First-principles data

HfTi2VO8 (space group Cmmm), +1.6% biaxial strain in the (010) plane
functional: SCAN
maximum atom-resolved spin moment: 0.962 μ_B

VWN$_{2}$Se$_{2}$ (space group P4/mmm), (001)-plane biaxial strain: +3%
functional: LDA
maximum atom-resolved spin moment: 0.620 μ_B

Mn2Ta2O7 (space group Fd-3m), +1.6% biaxial strain in the (001) plane
functional: HSE06
remark: not the ground state
maximum atom-resolved spin moment: 4.644 μ_B

KMo$_{2}$O$_{4}$ (space group Fd$\bar{3}$m)
functional: PBE
remark: not the ground state
maximum atom-resolved spin moment: 2.022 μ_B

Na2CdVF7 (space group Imma)
functional: PBE+U
maximum atom-resolved spin moment: 1.890 μ_B

CaRuO$_{2}$Se (space group P4/mmm), pressure: 15 GPa
functional: PBEsol
remark: doubtful
maximum atom-resolved spin moment: 0.001 μ_B

double perovskite La$_{2}$CrFeO$_{6}$ (space group R$\bar{3}$), +3% uniaxial strain parallel to [1$\bar{1}$00]
functional: PBEsol
maximum atom-resolved spin moment: 3.762 μ_B
strain-induced change in total energy: 5.594 meV per atom
longitudinal stress in uniaxial tension (+) or compression (−): 5.927 GPa

hübnerite (manganese tungsten oxide), magnetic ordering: ferromagnetic
functional: r2SCAN
maximum atom-resolved spin moment: 4.422 μ_B
experiment: MnWO4 (P2/c): ordered moment 4.42 μB (for Mn)